First-principles data

At the HSE06@PBE level, the (11-20) surface plane of Zn2SSe (space group R3m) (5.8 Å film) shows a calculated lowest direct band-gap energy E_dir of 3.249 eV.

At the HSE06@PBE level, a two-dimensional structure of BiSb3Se6 (space group Cm) (1 layer) shows a calculated lowest direct band-gap energy E_dir of 1.357 eV.